Task: estimate the PET-OMAD-S (machine-learned potential) result for Tl₂Ga₂AlSb₅ [R3m].
Answer: bulk modulus B0 43 GPa